Computed values

When the P_Si defect in alpha-quartz SiO2 (P3221, #154) is calculated with r²SCAN with HSE06 band edges (remark: the host's gap may be too narrow; this method missed its lab check), the transition level above valence band (+1/-1) is 5.92 eV and the transition level below conduction band (+1/-1) is 1.87 eV. When diffusion of the Si self-interstitial along the coincidence interface of B20 CoSi(001) with Ta-terminated WC-type TaN(0001) (matched at 8:21 surface cells, rotated by 0°, TaN strained by -0.5% and -1.5%) is calculated with r2SCAN meta-GGA (remark: this method missed its lab check; an idealized interface; the host has moments that may be an artifact; not relaxed in its magnetic state; the defect's lowest form includes an antisite, and might come apart; the interface was relaxed in a higher electronic state), the segregation energy from the same defect in bulk CoSi (negative if bound) is -4.39 eV. We ran CCSD(T)//ωB97X-D3(BJ) on the gas-phase dissociative electron attachment e⁻ + C2F4 → C2F3⁻ + F (parent molecule: tetrafluoroethylene) (remark: not checked against measurements) and found that its thermochemical threshold energy at 0 K is 3.03 eV. We ran DFT (PBEsol) on P migration along the Σ5 (310)[001] symmetric tilt grain boundary in fcc Cu (remark: the same calculation in r2SCAN missed its lab check) and found that its migration barrier of the pair of substitutional P and a vacancy on Cu sites (along [001]) is 0.80 eV, its migration barrier of the pair of substitutional P and a vacancy on Cu sites (along [1-30]) is 1.18 eV and its migration barrier of the P interstitial or interstitialcy (along [001]) is 0.54 eV. We ran HSE06 on r²SCAN geometries on an O atom (bonded to 2 In and 2 Zn at 2.02 to 2.18 Å) in a-In-Zn-O (cation ratio In:Zn = 1:1) (defect-free quenched configuration #4) (remark: such values missed their lab check; a learned potential made the glass) and found that its quadrupole coupling C_Q of ¹⁷O is -2.58 MHz. When the gas-phase dissociative ionization e⁻ + TiCl2(OMe)2 → TiCl2(OMe) + OCH3⁺ (rearranged) + 2 e⁻ is calculated with ωB97M-V//ωB97X-D3(BJ) (remark: not checked against measurements), the thermochemical threshold energy at 0 K is 10.96 eV. We ran r2SCAN meta-GGA on a Ga atom (bonded to 4 O at 1.81 to 1.93 Å) in amorphous In-Ga-Zn oxide (In:Ga:Zn = 1:3:6) (defect-free, quenched sample 3) (remark: such values missed their lab check; a learned potential made the glass) and found that its quadrupole coupling C_Q of ⁷¹Ga is 23.1 MHz and its field-gradient asymmetry η is 0.63. When the reaction of adsorbed BCl with adsorbed H to form adsorbed HCl and adsorbed B on iridium (111) is calculated with RPBE//rev-vdW-DF2 (remark: not checked against measurements), the reaction energy (each species adsorbed separately) is 1.95 eV. We ran transition-state theory on rev-vdW-DF2//r²SCAN+rVV10 on the etch step (*Si)SiBr3 → *SiBr + SiBr2(g) (SiBr2 leaving) on Si(111) with one H bonded to every outermost Si atom (surface area of 1.15 nm² per cell) (remark: r2SCAN+rVV10 missed its lab check on barriers) and found that its log10 of the rate constant of crossing the barrier in s⁻¹ (25 °C) is -11.7, its log10 of the rate constant of crossing the barrier in s⁻¹ (250 °C) is -1.1 and its log10 of the rate constant of crossing the barrier in s⁻¹ (600 °C) is 4.6. When the F_i defect in InGaZnO4 (P2/m, #10) (cation-ordered structure, total magnetic moment 1 μB for q = 0 and 0 μB for q = -1) is calculated with HISS (remark: such values missed their lab check), the relaxation energy (charge -1, from the geometry of charge 0) is 2.05 eV. When gaseous CoCp(CO)(NH3) is calculated with PBE0-D3(BJ) (remark: a ground state's spin is unsure), the energy of the singlet relative to the triplet is 12.7 kJ/mol. When thermal ALD of RuAl on Al-terminated RuAl(100) from Ru(tmm)(CO)3, then Al(CH3CH(CH2)CH3)3 (doses: 10 Pa for 2 s then 100 Pa for 10 s, with 5 s purges, tmm: trimethylenemethane) is calculated with a mean-field microkinetic model on optB88-vdW//rev-vdW-DF2 (worse than guessing on published processes) (remark: this model missed its lab check; growth from the precursor alone may be false; the model has no sink for the precursor's carbon, so any that stays limits growth; the cycles deposit an excess of the co-reactant's metal, with solid Al2O3 favoured; the co-reactant alone keeps depositing its own metal), the net Al growth per cycle (300 °C) is 4700 atoms/nm² and the net Ru growth per cycle (300 °C) is 0.00 atoms/nm². When the loss of OH from CoF2(OH) to give CoF2 in the gas phase is calculated with ωB97M-V//ωB97X-D3(BJ) (remark: not checked against measurements), the bond dissociation energy at 0 K is 2.00 eV. We ran r²SCAN with spin–orbit coupling on Zr5GeSb3 (P63/mcm, #193) (structure optimized with r2SCAN) and found that its mean Fermi velocity is 3.75 ×10⁵ m/s. When a surface Ru atom (bonded to 9 Ru, and to Cl of the adsorbate; 1.2 Å below the adsorbate-free surface's top heavy atom) beside reacted HCl (split into Cl (on Ru) and H (on Ru)) on 0.25 ML O(hcp)/Ru(0001)-(2×2) (0.99 nm⁻² coverage) is calculated with r²SCAN ΔSCF on r²SCAN+rVV10 geometries (remark: other products may be lower), the core-level Ru 3d5/2 binding energy (from the Fermi level, calibrated to one measured line) is 279.59 eV, the core-level Ru 3d5/2 binding-energy shift (relative to the substrate's own line) is -0.40 eV, the initial-state part of the Ru 3d5/2 shift (relative to the substrate's own line) is -0.33 eV and the final-state (screening) part of the Ru 3d5/2 shift (relative to the substrate's own line) is -0.07 eV. When the mean line of the regular O atoms 3 to 5.5 Å from the metal in the amorphous HfO2 in a stack of TaN(001)/amorphous HfO2/TaN(001) with an excess of 4.8 O atoms nm⁻² is calculated with r²SCAN ΔSCF (remark: one small model of the interface; the stack has a lower, rebuilt form; the oxide's binding energies are probably too high), the core-level O 1s binding energy (from the Fermi level, calibrated to one measured line) is 531.04 eV. We ran PBEsol ΔSCF on r²SCAN geometries on a W atom (bonded to 14 W at 2.71 to 3.20 Å; 4.4 Å into the electrode from the electrode's outer plane) in a stack of amorphous Al2O3 film with W(110) top and bottom electrodes and 6.2 × 10¹⁴ cm⁻² of extra oxygen (remark: atoms' shifts narrowly missed their lab check; one small model of the interface; the stack has a lower, rebuilt form) and found that its core-level W 4f7/2 binding energy (from the Fermi level, calibrated to one measured line) is 31.16 eV, its core-level W 4f binding-energy shift (relative to the mean line inside the electrode) is 0.00 eV, its initial-state part of the W 4f shift (relative to the mean line inside the electrode) is 0.00 eV and its final-state (screening) part of the W 4f shift (relative to the mean line inside the electrode) is 0.00 eV. When gaseous OPh (name: phenoxyl radical) is calculated with ωB97M-V//ωB97X-D3(BJ), the C 2p share of the extra electron's orbital in the relaxed anion is 66 %, the O 2p share of the extra electron's orbital in the relaxed anion is 33 % and the root-mean-square radius of the extra electron's orbital in the relaxed anion is 2.1 Å. When a Ga atom (bonded to 4 O at 1.77 to 1.86 Å) in amorphous 2:3:1 indium-gallium-zinc oxide (defect-free quenched configuration #2) is calculated with LAK on r²SCAN geometries (remark: such values missed their lab check; a learned potential made the glass; the sign means little, as η is near 1), the quadrupole coupling C_Q of ⁷¹Ga is 14.2 MHz. We ran RPBE//rev-vdW-DF2 on an adlayer of atomic O on Hf/N-terminated HfN(100) (1.03 nm² cell) (remark: not checked against measurements; the surface itself rearranges; the program warned about an electronic state) and found that its mean formation energy per adsorbate (3.9 per nm², against O2(g)) is -3.54 eV. When I2 adsorbed on the Si-terminated (112) surface of tetragonal MoSi2 is calculated with optB88-vdW//rev-vdW-DF2 (remark: the same calculation in rev-vdW-DF2 missed its lab check on binding energies), the harmonic free energy of adsorption at 10 Pa (200 °C) is -0.14 eV, the harmonic free energy of adsorption at 10 Pa (300 °C) is 0.09 eV and the harmonic free energy of adsorption at 10 Pa (400 °C) is 0.32 eV. We ran r²SCAN ΔSCF on r²SCAN+rVV10 geometries on an F atom (bonded to Si; F-Si 1.63 Å) of intact adsorbed SiF4 on amorphous Al2O3 with 7.2 OH per nm² (coverage 0.90 per nm²) (remark: not checked against measurements; one small patch, and a learned potential made the glass; the surface is metastable, as it has a lower form; a bond of the surface opens) and found that its core-level F 1s binding-energy shift (relative to F bonded to Si in gaseous SiF4) is -3.33 eV, its initial-state part of the F 1s shift (relative to F bonded to Si in gaseous SiF4) is -2.22 eV and its final-state (screening) part of the F 1s shift (relative to F bonded to Si in gaseous SiF4) is -1.11 eV. When a Zn atom (bonded to 4 O at 1.92 to 2.05 Å) (the higher in coupling of 2 such) in a-Ga-Zn-O (cation ratio Ga:Zn = 1:1) (defect-free quenched configuration #1) is calculated with r2SCAN meta-GGA (remark: such values missed their lab check; a learned potential made the glass), the quadrupole coupling C_Q of ⁶⁷Zn is 14.6 MHz and the field-gradient asymmetry η is 0.78. We ran LAK on r²SCAN geometries on an O atom (bonded to 1 In and 2 Ga; 3.75 Å from the defect) at an O vacancy holding one H (charge +1; as H on metal; the missing O was bonded to 3 In; nearest metals In at 2.0 Å, In at 2.2 Å, In at 2.2 Å, Ga at 3.0 Å and Zn at 3.1 Å) in amorphous 4:2:3 indium-gallium-zinc oxide (remark: such values missed their lab check; a learned potential made the glass) and found that its quadrupole coupling C_Q of ¹⁷O is 4.48 MHz. We ran HISS on the Vac_O defect in beta-Ga2O3 (O site in a shell of 3 Ga, mean radius 1.87 Å, charge states +1 and 0 with net moments of 1 μB and 0 μB respectively, the +1 state being metastable) (remark: one charge is never the lowest (negative U); from an extrapolated curve; such barriers missed their lab check, and real ones can be far lower) and found that its classical capture barrier from the configuration-coordinate curves (electron capture at charge +1) is 0.22 eV. We ran DFT-LDA on Ti-site co-substituted SrTiO3 perovskite (1 Sc + 1 Ta, 4-f.u. cell) (stress-free P1 cell, most stable ordering found, pseudocubic frame with a ≤ b ≤ c) (remark: the same calculation in PBEsol on the r2SCAN+rVV10 structure missed its lab check) and found that its optical permittivity along a is 5.44, its optical permittivity along b is 5.46 and its optical permittivity along c is 5.47. We ran LAK ΔSCF on r²SCAN geometries on a Zn atom (neighbours O at 1.91, 2.02, 2.02 and 2.08 Å; nearest metal In at 3.10 Å; 2.41 Å from the defect) at interstitial H (charge +1; as a hydroxyl; nearest metals Zn at 2.4 Å, In at 2.6 Å, Zn at 2.6 Å, Ga at 2.7 Å and In at 2.8 Å) in amorphous 2:1:1 indium-gallium-zinc oxide (remark: not checked against measurements; a learned potential made the glass; includes a lasting rearrangement of the glass; without the cell's charged background, about 0.2 eV higher per unit of positive charge) and found that its core-level Zn 2p binding-energy shift (relative to its element's mean in the defect-free film) is 0.30 eV. We ran rev-vdW-DF2 on an adlayer of iPr-dad on Co/Si-terminated CoSi(100) (1.56 nm² cell, iPr-dad: 1,4-diisopropyl-1,4-diazabutadiene) (remark: not checked against measurements) and found that its mean adsorption energy per adsorbate (negative if bound) (0.6 per nm²) is -2.80 eV, its mean adsorption energy per adsorbate (negative if bound) (1.3 per nm²) is -2.77 eV, its mean adsorption energy per adsorbate (negative if bound) (1.9 per nm²) is -2.32 eV and its mean adsorption energy per adsorbate (negative if bound) (2.6 per nm²) is -1.63 eV. We ran transition-state theory on PBEsol on a single Mo adatom on Co-substituted Ta(110) (Co in 1/4 of the top layer) (remark: not checked against measurements; the adatom is metastable, as it's lower once it enters or rearranges the surface; the added element's arrangement is assumed; the prefactor is assumed, and may be tenfold off) and found that its rate per path of exchange with a surface atom (25 °C) is 2e+09 s⁻¹, its rate per path of exchange with a surface atom (100 °C) is 9.4e+09 s⁻¹, its rate per path of exchange with a surface atom (250 °C) is 5.5e+10 s⁻¹ and its rate per path of exchange with a surface atom (400 °C) is 1.5e+11 s⁻¹. When an MFM capacitor at 0 V (ferroelectric: tetragonal P4mm KNbO3 (001), both electrodes: V (001)) (abrupt interfaces, bcc V metal strained to match a single-domain, NbO2-terminated film of 17 cation planes) is calculated with r²SCAN+rVV10 (remark: not checked against measurements; the electrode is strained by up to 5.8%; carriers spilled into the film in r2SCAN+rVV10, so barriers and fields reflect a pinned band edge, not the interface), the out-of-plane zero-field polarization of the structure in the film's middle is 28.6 μC/cm². When Zr adatom on freestanding h-BN (monolayer) with a four-atom pore, made by removing one N and its three neighbours, with all 6 rim atoms replaced by O (initial adsorption site, periodic layer of 68 atoms per supercell) is calculated with r²SCAN+rVV10, the highest filled level relative to the vacuum (on the atom's side) is -2.03 eV and the lowest empty level relative to the vacuum (on the atom's side) is -1.62 eV. When t-PbTiO3(001) (space group P4mm) between Co-terminated CoAl(001) electrodes in short circuit (thickness 17 cation planes, terminated by TiO2, CoAl in the CsCl structure strained to match the ferroelectric, abrupt junctions, single-domain state) is calculated with HSE06 band edges on the r²SCAN+rVV10 line-up (remark: this method missed its lab check; carriers spilled into the film in r2SCAN+rVV10, so barriers and fields reflect a pinned band edge, not the interface), the electron barrier (interface that the polarization points away from) is 1.38 eV, the electron barrier (interface that the polarization points toward) is 0.16 eV, the hole barrier (interface that the polarization points away from) is 1.51 eV and the hole barrier (interface that the polarization points toward) is 2.74 eV.